Calculated properties

We ran PBEsol on HSE06 geometries on V_As-Ga_As in zinc-blende GaAs (charge +2, spin 1/2, about Cs symmetry, nucleus: Ga with 3 As at 2.43 to 2.47 Å and 1 Ga at 2.46 Å, 2.46 Å from the atom with the most spin, mean of 2 alike) (remark: probably depends on the cell's size; the isotropic part lacks core polarization) and found that its isotropic hf interaction constant a of ⁶⁹Ga is 219 MHz and its Ga-69 dipolar hyperfine constant A_dip (A∥ = A_iso + 2A_dip) is 30.4 MHz. We ran HSE06 on the Auᵢ defect in wurtzite GaN (charge 0, spin 1/2, about C1 symmetry, nucleus: Ga with 4 N at 1.93 to 1.95 Å, 4.92 Å from the atom with the most spin) (remark: the isotropic part lacks core polarization) and found that its isotropic hf interaction constant a of ⁶⁹Ga is 88.6 MHz and its Ga-69 dipolar hyperfine constant A_dip (A∥ = A_iso + 2A_dip) is 4.13 MHz. We ran DD-PBE0 on HSE06 geometries on Zn_Ga-N_O in β-Ga₂O₃ (charge +2, spin 1, on the Ga site with 4 O at a mean 1.84 Å and the O site with 3 Ga at a mean 1.91 Å, about C1 symmetry, nucleus: Ga with 5 O at 1.89 to 2.05 Å, 3.05 Å from the atom with the most spin) (remark: the ground state is unsure; the isotropic part lacks core polarization) and found that its isotropic hf interaction constant a of ⁶⁹Ga is 7.37 MHz and its Ga-69 dipolar hyperfine constant A_dip (A∥ = A_iso + 2A_dip) is 1.80 MHz. We ran HSE06 on P on Ga's site in zinc-blende GaP (space group F-43m) (charge +1, spin 1/2, about C3v symmetry, nucleus: Ga with 4 P at 2.34 to 2.39 Å, 6.14 Å from the atom with the most spin, mean of 3 alike) (remark: the isotropic part lacks core polarization) and found that its isotropic hf interaction constant a of ⁶⁹Ga is 46.6 MHz and its Ga-69 dipolar hyperfine constant A_dip (A∥ = A_iso + 2A_dip) is 2.55 MHz.